Within MS-B86bl, the (11-20) surface of LaNiCuGa (R3m) (8.4 Å film) is found to have a density of electronic states g(E) within roughly 0.2 eV on either side of the Fermi level of 0.776 states/eV per atom.

Within HISS, a hexagonal manganese monogermanide(10-10) slab (P6/mmm) (15.9 Å thick) is found to have a density of electronic states g(E) within roughly 0.2 eV on either side of the Fermi level of 0.350 states/eV per atom, a spin polarisation near the Fermi level of -9.93 % and a highest spin moment of any atom of 4.018 μB.

a hexagonal Co$_{3}$Al(11-20) slab (P-6m2) (3.8 Å thick) was studied in DFT (PBEsol), where its density of electronic states g(E) within roughly 0.2 eV on either side of the Fermi level equals 1.387 states/eV per atom, its spin polarisation near the Fermi level equals -55.58 % and its highest spin moment of any atom equals 1.885 μB.

Within HSE06 hybrid DFT, a (10-10)-oriented film of TiCoGe (film thickness ~10 Å, plane indexed on the ordered lattice, Mo replacing the outermost Co atoms) is found to have a density of electronic states g(E) within roughly 0.2 eV on either side of the Fermi level of 0.468 states/eV per atom.